Calculated properties

When a (010)-oriented surface of orthorhombic CoNiSi2 (Pmc21) (d_slab = 17.5 Å) is calculated with PET-OMat-S (machine-learned potential), the surface energy is 2.89 J/m2.
We ran DFT (r2SCAN) on V_W[0] in trigonal W2MoCrN4 (P-3m1) (supercell size: 32 atoms) and found that its density of states within about 0.4 eV of the Fermi level is 0.294 states/eV per atom and its spin polarisation near the Fermi level is -4.38 %.
When the (110) surface of CrB4 (Immm) (7.2 Å film) is calculated with BLYP (remark: doubtful), the work function is 4.86 eV.
When a (110)-oriented surface of orthorhombic LaGaSb2 (C2221) (d_slab = 12.8 Å) is calculated with DFT (r2SCAN) (remark: doubtful: it includes the strain energy of another functional's geometry), the surface energy is 0.91 J/m2.
We ran DFT (PBE) on a (10-11)-oriented surface of trigonal BaCd2P2 (P-3m1) (d_slab = 3.4 Å) and found that its electron affinity is 2.71 eV.
When a (010)-oriented surface of orthorhombic MgZnO2 (Pmc21) (d_slab = 11.2 Å) is calculated with DFT (PBEsol), the electron affinity is 3.44 eV.
We ran DFT (PBEsol) on a (100)-oriented surface of tetragonal CrNbO4 (I-4m2) (d_slab = 5.8 Å) and found that its density of states within about 0.2 eV of the Fermi level is 0.243 states/eV per atom, its spin polarisation near the Fermi level is 77.02 % and its largest spin moment on one atom is 2.686 μB.
We ran DFT (PBEsol) on monoclinic Na4Li2ZnGa2 (Cm) and found that its energy of formation is -0.01 eV/atom.
When Cr2GaC MAX phase is calculated with DFT (LDA), the density of states within about 0.4 eV of the Fermi level is 0.885 states/eV per atom.
When V_O[0] (site 1 of 6) in orthorhombic Ba2SrTi3O9 (Amm2) (supercell size: 30 atoms) is calculated with DFT (PBEsol) (remark: doubtful: the moment doesn't fit the electron count, so bands are partly filled on this k-mesh), the net spin moment of the cell is 1.149 μB and the largest spin moment on one atom is 0.129 μB.
We ran DFT (PBE) on W substituting for Mo (next to 4 Mo and 8 Ru) in Mo3Ru5 (Pmm2) (under +3% of biaxial strain in the (001) plane ({10-10} on the underlying hexagonal axes), 1 in 12) and found that its lattice constant a is 2.857 Å, its lattice constant b is 9.055 Å, its lattice constant c is 4.642 Å, its mean distance from the doped site to its 12 nearest neighbours is 2.801 Å and its change in volume per atom is -0.030 %.
We ran DFT (PBEsol) on a (11-20)-oriented surface of rhombohedral Zn2SSe (R3m) (d_slab = 5.8 Å) and found that its calculated band gap is 2.10 eV.
When Cl_Se (site 3 of 3) in monoclinic Zn6S2Se3Te (Pm) (site fraction 1/6) is calculated with DFT (r2SCAN), the substitution energy is 1.44 eV.
When Cu_Ni (next to 4 Co, 4 Ni and 4 Pt) in tetragonal Ni4Co3Pt (P4/mmm) (25% Cu-doped) is calculated with SCAN, the density of states within about 0.4 eV of the Fermi level is 0.854 states/eV per atom, the spin polarisation near the Fermi level is -59.43 %, the net spin moment of the cell is 7.8 μB and the largest spin moment on one atom is 1.967 μB.
We ran SevenNet-l3i5 (machine-learned potential) on rhombohedral MgZnSc3AlO8 (R3m) and found that its transverse speed of sound in a polycrystal is 4.301 km/s and its elastic Debye temperature is 631.0 K.
When orthorhombic Mn2PtNi9 (Cmmm) is calculated with SCAN, the net moment is 1.18 μB/atom.
We ran DFT (LDA) on a sheet of InGaS2 (R3m) (2 layers) (remark: doubtful) and found that its ionization energy is 6.40 eV.
When monoclinic Si5GeN8 (Cc) is calculated with DFT (r2SCAN), the lattice constant a is 7.805 Å, the lattice constant b is 13.56 Å, the lattice constant c is 5.674 Å and the β of the conventional cell is 90.60 °.
When V_Al[0] (site 4 of 4) in trigonal Ga2Al4PAs5 (P3m1) (36-atom supercell, referenced to the pure elements) is calculated with PET-OMAD-S (machine-learned potential), the defect formation energy is 3.88 eV.
We ran DFT (PBEsol) on a (001)-oriented surface of monoclinic HfTiO4 (P2/c) (d_slab = 5.0 Å) and found that its electron affinity is 3.17 eV.
We ran PET-OMat-S+D3(BJ) (machine-learned potential) on CdAs2 (I4122) and found that its elastic constant C44 is 30.99 GPa and its Poisson's ratio (Hill average) is 0.313.
We ran PET-OMAD-S (machine-learned potential) on monoclinic TiPdSi2 (P21/m) (remark: doubtful: it relaxed to a cell whose proportions differ from the given one's by over 8%) and found that its bulk modulus is 144 GPa.
When a (10-10)-oriented surface of rhombohedral AlCu (R-3m) (d_slab = 4.0 Å) is calculated with PET-OMat-S (machine-learned potential), the surface energy is 1.15 J/m2.
We ran PBE+D3(BJ) on a 2D form of monoclinic SnPtS2Se2 (P2/m) (N = 2 layers) and found that its cleavage energy is 0.44 J/m2.
When the (110) surface of zinc-blende HgSe (F-43m) (6.7 Å film) is calculated with PET-OMat-S+D3(BJ) (machine-learned potential), the surface energy is 0.33 J/m2.
We ran DFT (LDA) on Cl_Se (site 2 of 3) in trigonal Ga4TeSe3 (P3m1) (site fraction 1/12) and found that its calculated gap between filled and empty levels is 0.000 eV.
We ran DFT (PBEsol) on a (001)-oriented surface of monoclinic La2CdSnO6 (P21/c) (d_slab = 12.0 Å) and found that its mean distance to the nearest neighbour is 2.132 Å, its distance between the film's outermost nuclei is 10.88 Å and its shortest distance between two atoms is 1.986 Å.
When monoclinic Ta4Nb4C5P3 (Cm) is calculated with rev-vdW-DF2 (remark: doubtful: it includes the strain energy of another functional's geometry), the energy of mixing from TaNbP2 and TaNbC2 in the Pmm2 structure is 199.0 meV/atom.
When O_i[0] in zinc blende InN (supercell size: 32 atoms) is calculated with DFT (PBEsol), the largest shift of a host atom is 0.569 Å.
When a (100)-oriented surface of tetragonal YScPb (I4/mmm) (d_slab = 4.5 Å) is calculated with DFT (r2SCAN), the work function is 3.36 eV.
When monoclinic In3Ga2P3As2 (Cm) is calculated with DFT (PBEsol), the energy of formation is -0.25 eV/atom.
When MgO (Fm-3m) is measured, the mean surface energy is 1.2 J/m² (approximate). We ran DFT (PBEsol) on a (110)-oriented surface of MgO (d_slab = 14.9 Å) and found that its surface energy is 2.32 J/m2.